Computed values

crystal, symmetry, system, functional, remark, result
beta-hafnium molybdate, -, (110) facet, r²SCAN+rVV10, -, depth of the valence band maximum below the vacuum level in semilocal DFT 9.90 eV; electron affinity (semilocal DFT) 6.59 eV
Ta-Mo-Pt compound Ta₆Mo₅Pt, Immm, (001) facet, r²SCAN, "on the Ta2MoPt side of (001), next to Mo and Ta", r2SCAN activation energy for dissociation of adsorbed CH₄ 0.60 eV; energy barrier for dissociating gaseous CH₄ on the surface (r²SCAN) 0.545 eV; final-state energy for CH₄ dissociation onto adjacent sites (r2SCAN) -0.83 eV; r2SCAN saddle-point energy for CH₄ dissociation 0.55 eV
Hg₇Cd₂₄NbTe₃₂ (mercury cadmium niobium telluride), Cm, (110) facet, r²SCAN+rVV10, -, surface energy γ 0.47 J/m²
Au3(NO2)4(NO3)16As, P-1, (100) surface, r²SCAN+rVV10, -, surface energy γ 0.30 J/m²
Sr-Pd-Bi compound SrPd₃Bi₂, C2/m, (111) facet, r²SCAN, -, work function φ 3.54 eV
SnCdCu₂Te₂S₂, C2, -, r²SCAN, -, incompressibility 59 GPa
RuGa₁₅Bi₈P₈ (ruthenium gallium bismuth phosphide), P1, (011) facet, r²SCAN, -, surface energy γ 0.59 J/m²
ZrSb (zirconium antimonide), P6₃/mmc, -, r²SCAN, -, shear modulus μ 49 GPa; Young's modulus E 126 GPa
GaInAg₂Te₂Se₂, C2, "neutral Te vacancy (VTe), Te-rich", r²SCAN+rVV10, -, formation energy 2.03 eV
pyrochlore cadmium pyrotantalate, -, -, r²SCAN+rVV10, -, formation energy from the elements -2.55 eV/atom
CsAsSe2, P21/c, -, DD-RSH-CAM with spin-orbit coupling, -, calculated band-gap energy 2.85 eV
Sr-Ac-Zn compound SrAcZn₂, Fm-3m, -, r²SCAN, -, formation energy from the elements -0.24 eV/atom